First-principles data

Calculations on In2Cd3O6 (#160) with PBEsol+D3 yield a volume of 14.9 Å³/atom.